According to r2SCAN shifted to the HSE06 gap, Li2MnGeSe4 [#31] has an a-axis refractive index at 589 nm of 2.49, a refractive index nb at 589 nm of 2.42 and a n (E ∥ c, λ = 589 nm) of 2.47.
According to r2SCAN shifted to the HSE06 gap, NaPrW2O8 [#12] has an index of refraction at 589 nm almost perpendicular to the ab-plane of 2.04, a refractive index nb at 589 nm of 2.06 and a refractive index at 589 nm in a direction 4° from the a axis of 2.09.
At the r2SCAN shifted to the HSE06 gap level, Cs2AgSrF6 [I4/mmm] shows a refractive index for 589 nm light polarised normal to the c axis of 1.59 and a n (E ∥ c, λ = 589 nm) of 1.64.
According to r2SCAN+rVV10 shifted to the HSE06 gap, C14H16 [#2] has an index of refraction at 589 nm for light polarized 43° from the c-axis of 1.67, a refractive index at 589 nm in a direction 28° from the a axis of 1.69 and a refractive index at 589 nm for light polarized at 23° to b of 1.82.
According to r2SCAN+rVV10 shifted to the HSE06 gap, Tl2InGaTe4 [#121] has a refractive index for 589 nm light polarised normal to the c axis of 4.06 and a n (E ∥ c, λ = 589 nm) of 4.45.
According to r2SCAN+U shifted to the HSE06 gap, Sr2MnTaO6 [#12] has an index of refraction at 589 nm approximately perpendicular to the bc-plane of 2.03, a refractive index at 589 nm for light polarized at 3° to b of 2.17 and an index of refraction at 589 nm for light polarized 8° from the c-axis of 2.19.
According to r2SCAN shifted to the HSE06 gap, Sr3P6O6N8 [#147] has a refractive index for 589 nm light polarised normal to the c axis of 1.88 and a n (E ∥ c, λ = 589 nm) of 1.87.
According to r2SCAN+U shifted to the HSE06 gap, CsV2P5O16 [#7] has a refractive index at 589 nm in a direction 32° from the a axis of 1.62, an index of refraction at 589 nm for light polarized 54° from the c-axis of 1.63 and a refractive index nb at 589 nm of 1.64.
At the r2SCAN shifted to the HSE06 gap level, FrCm(SeO4)2 [#147] shows a refractive index for 589 nm light polarised normal to the c axis of 1.65 and a n (E ∥ c, λ = 589 nm) of 1.67.
At the r2SCAN shifted to the HSE06 gap with spin–orbit coupling level, BaPb2Se3 [#71] shows an a-axis refractive index at 589 nm of 4.22, a refractive index nb at 589 nm of 4.33 and a n (E ∥ c, λ = 589 nm) of 3.95.
According to r2SCAN+rVV10 shifted to the HSE06 gap, C16H12O2 [#4] has an index of refraction at 589 nm for light polarized 20° from the c-axis of 1.74, a refractive index nb at 589 nm of 1.89 and a refractive index at 589 nm in a direction 13° from the a axis of 1.96.
At the r2SCAN shifted to the HSE06 gap level, Ra3Tc2O7 [I4/mmm] shows a refractive index for 589 nm light polarised normal to the c axis of 2.58 and a n (E ∥ c, λ = 589 nm) of 2.48.
At the r2SCAN shifted to the HSE06 gap level, Rb2CuAgH4 [#70] shows an a-axis refractive index at 589 nm of 2.36, a refractive index nb at 589 nm of 1.94 and a n (E ∥ c, λ = 589 nm) of 1.92.
According to r2SCAN shifted to the HSE06 gap, RhSbTe [#29] has an a-axis refractive index at 589 nm of 5.77, a refractive index nb at 589 nm of 5.62 and a n (E ∥ c, λ = 589 nm) of 5.77.
According to r2SCAN shifted to the HSE06 gap with spin–orbit coupling, Pb2HfTiO6 [I4mm] has a refractive index for 589 nm light polarised normal to the c axis of 2.53 and a n (E ∥ c, λ = 589 nm) of 2.51.
At the r2SCAN+rVV10 shifted to the HSE06 gap level, CdSb2Se4 [#12] shows a refractive index at 589 nm in a direction 20° from the a axis of 3.78, an index of refraction at 589 nm for light polarized 30° from the c-axis of 4.13 and a refractive index nb at 589 nm of 5.05.